HSE06 on r2SCAN geometries run on amorphous Ga-Zn-O with Ga:Zn = 1:5, Zn atom (bonded to 4 O; 3.02 Å from the defect) at an O vacancy holding two H (charge +2; as one H on metal and a hydroxyl; the missing O was bonded to 4 Zn; nearest metals Zn at 1.9 Å, Zn at 2.0 Å, Zn at 2.4 Å, Zn at 2.7 Å and Zn at 3.5 Å) (remark: such values missed their lab check; a learned potential made the glass) finished: ⁶⁷Zn NQCC (C_Q) = 17.7 MHz
LAK on r2SCAN geometries run on amorphous In-Ga-Zn oxide (In:Ga:Zn = 1:1:4), Zn atom (neighbours O at 1.87, 1.88 and 1.96 Å; nearest metal Zn at 2.86 Å; 2.35 Å from the defect) at an O vacancy (charge +2; the missing O was bonded to 1 Ga and 2 Zn; nearest metals Zn at 2.1 Å, Zn at 2.3 Å, Ga at 2.9 Å, Zn at 3.1 Å and Zn at 3.2 Å) (remark: such values missed their lab check; a learned potential made the glass) finished: ⁶⁷Zn NQCC (C_Q) = 50.8 MHz, η (EFG) = 0.37
HSE06 on r2SCAN geometries run on amorphous Ga-Zn-O with Ga:Zn = 2:1, Zn atom (bonded to 4 O; 3.86 Å from the defect) at interstitial H (charge -1; as H on metal; nearest metals Ga at 1.5 Å, Ga at 3.3 Å, Zn at 3.3 Å, Ga at 3.3 Å and Ga at 3.4 Å) (remark: such values missed their lab check; a learned potential made the glass; usually not the lowest form at this charge; includes a lasting rearrangement of the glass) finished: ⁶⁷Zn NQCC (C_Q) = -9.4 MHz
LAK on r2SCAN geometries run on amorphous In-Zn-O with In:Zn = 1:5, Zn atom (neighbours O at 1.97, 1.98 and 1.99 Å; H at 1.66 Å; nearest metal Zn at 2.80 Å; 1.66 Å from the defect) at interstitial H (charge -1; as H on metal; nearest metals Zn at 1.7 Å, Zn at 1.7 Å, Zn at 2.9 Å, Zn at 3.1 Å and Zn at 3.2 Å) (remark: such values missed their lab check; a learned potential made the glass; usually not the lowest form at this charge) finished: ⁶⁷Zn NQCC (C_Q) = 12.5 MHz, η (EFG) = 0.44
LAK on r2SCAN geometries run on amorphous In-Ga-Zn oxide (In:Ga:Zn = 2:1:3), Zn atom (bonded to 5 O; 3.80 Å from the defect) at an O vacancy holding one H (charge -1; as H on metal; the missing O was bonded to 2 In and 2 Zn; nearest metals Zn at 1.5 Å, In at 1.7 Å, Zn at 2.1 Å, In at 2.5 Å and In at 3.5 Å) (remark: such values missed their lab check; a learned potential made the glass; it may ionize in a larger cell; metals trap two of the electrons, and in HSE06 such forms are almost never as stable as charge +1) finished: ⁶⁷Zn NQCC (C_Q) = -21.2 MHz
LAK on r2SCAN geometries run on amorphous Ga-Zn oxide (Ga:Zn = 1:2), Zn atom (bonded to 4 O; 2.49 Å from the defect) at interstitial H (charge +1; as a hydroxyl; nearest metals Zn at 2.4 Å, Ga at 2.4 Å, Zn at 2.5 Å, Zn at 2.7 Å and Ga at 2.9 Å) (remark: such values missed their lab check; a learned potential made the glass) finished: ⁶⁷Zn NQCC (C_Q) = -44.0 MHz
HSE06 on r2SCAN geometries run on amorphous In-Zn-O with In:Zn = 1:2, Zn atom (bonded to 5 O at 2.04 to 2.25 Å), melt-quench model no. 7, without defects (remark: such values missed their lab check; a learned potential made the glass) finished: ⁶⁷Zn NQCC (C_Q) = 13.3 MHz
LAK on r2SCAN geometries run on amorphous Ga-Zn-O with Ga:Zn = 1:1, Zn atom (bonded to 4 O; 3.59 Å from the defect) at an O vacancy holding one H (charge -1; as H on metal; the missing O was bonded to 2 Ga and 1 Zn; nearest metals Zn at 1.7 Å, Ga at 1.7 Å, Ga at 2.1 Å, Zn at 3.4 Å and Ga at 3.5 Å) (remark: such values missed their lab check; a learned potential made the glass; metals trap two of the electrons) finished: ⁶⁷Zn NQCC (C_Q) = 34.2 MHz
LAK on r2SCAN geometries run on amorphous InGaZnO4, Zn atom (bonded to 4 O; 3.90 Å from the defect) at an O vacancy (charge +2; the missing O was bonded to 1 In and 2 Zn; nearest metals Zn at 2.0 Å, In at 2.2 Å, Zn at 2.4 Å, Ga at 2.7 Å and Ga at 2.7 Å) (remark: such values missed their lab check; a learned potential made the glass; the sign means little, as η is near 1) finished: ⁶⁷Zn NQCC (C_Q) = 22.3 MHz
HSE06 on r2SCAN geometries run on amorphous In-Zn-O with In:Zn = 1:3, Zn atom (bonded to 5 O; 2.50 Å from the defect) at interstitial H (charge -1; as a hydroxyl; nearest metals Zn at 2.3 Å, Zn at 2.5 Å, Zn at 2.7 Å, In at 2.7 Å and In at 2.7 Å) (remark: such values missed their lab check; a learned potential made the glass; it may ionize in a larger cell; metals trap two of the electrons, and in HSE06 such forms are almost never as stable as charge +1) finished: ⁶⁷Zn NQCC (C_Q) = -30.3 MHz
HSE06 on r2SCAN geometries run on amorphous In-Zn-O with In:Zn = 2:1, Zn atom (bonded to 5 O; 3.20 Å from the defect) at interstitial H (charge -1; as a hydroxyl; nearest metals In at 2.5 Å, Zn at 2.5 Å, In at 2.6 Å, In at 2.7 Å and In at 3.0 Å) (remark: such values missed their lab check; a learned potential made the glass; it may ionize in a larger cell; metals trap two of the electrons, and in HSE06 such forms are almost never as stable as charge +1) finished: ⁶⁷Zn NQCC (C_Q) = -21.7 MHz